| Compound | Symmetry | Case | Functional | Result |
|---|---|---|---|---|
| ScBi<sub>3</sub>O<sub>6</sub> | P2<sub>1</sub>/c, no. 14 | - | SevenNet-l3i5 (machine-learned potential) | cell volume per atom 14.9 Å³ per atom |
| WN2 | P6422 | (10-11) surface, 11.9 Å film | HSE06 hybrid DFT | calculated band-gap energy 0.55 eV |
| W<sub>2</sub>CoPt | I4/mmm, no. 139 | (100) face, 7.5 Å thick film | r2SCAN meta-GGA | γ<sub>surf</sub> 3.20 J/m² |
| Hf<sub>8</sub>CN<sub>5</sub> | Cm, no. 8 | - | r2SCAN meta-GGA | unit cell dimension a 10.20 angstrom; lattice constant b 4.530 angstrom; c lattice constant 9.057 angstrom |